First-principles data

According to DFT (r2SCAN), hexagonal YRhGeH2 (P6_3/mmc) has a room-temperature resistivity of 39.4 μΩ·cm.
According to DFT (PBEsol), ZrBeGa (P-6m2) has a room-temperature resistivity of 22.8 μΩ·cm.
At the DFT (PBEsol) level, NiAs-type TiSb (P63/mmc) shows a room-temperature resistivity of 49.5 μΩ·cm.
At the DFT (PBEsol) level, LiRe2 (P63/mmc) shows a room-temperature resistivity of 21.7 μΩ·cm.
According to DFT (r2SCAN), tetragonal BaMg2Si2 (I4/mmm) has a room-temperature resistivity of 65.1 μΩ·cm.
According to DFT (PBEsol), FeB-type YNi has a room-temperature resistivity of 35.6 μΩ·cm.
At the DFT (r2SCAN) level, tetragonal TiVW4 (P4/mmm) shows a room-temperature resistivity of 9.5 μΩ·cm.
At the DFT (PBEsol) level, tetragonal ordered Mg0.5Cd0.5Pd (P4/mmm) shows a room-temperature resistivity of 5.1 μΩ·cm.
According to DFT (PBEsol), tetragonal BaGa4 (I4/mmm) has a room-temperature resistivity of 19.2 μΩ·cm.
At the DFT (r2SCAN) level, rhombohedral RbCu2Si (R-3m) shows a room-temperature resistivity of 20.9 μΩ·cm.
At the DFT (PBEsol) level, tetragonal LiPd2CuH (P4/mmm) shows a room-temperature resistivity of 6.2 μΩ·cm.
According to DFT (PBEsol), La2ThAl (Cmcm) has a room-temperature resistivity of 173.0 μΩ·cm.
At the DFT (PBEsol) level, trigonal Sr2GaSi3 (P3m1) shows a room-temperature resistivity of 51.8 μΩ·cm.
At the DFT (PBEsol) level, Ni3CdInS2 (R-3m) shows a room-temperature resistivity of 21.9 μΩ·cm.
At the DFT (PBEsol) level, hexagonal BaPtP (P-6m2) shows a room-temperature resistivity of 47.0 μΩ·cm.
At the DFT (PBEsol) level, L12 YAl3 (Pm-3m) shows a room-temperature resistivity of 8.2 μΩ·cm.